Crystal, Method, Remark, Work of separation per unit area [J/m²]
fcc Al(100) on an orthorhombic BaMgF4(010) substrate, r²SCAN+rVV10, this method failed a lab check: work of separation, 0.329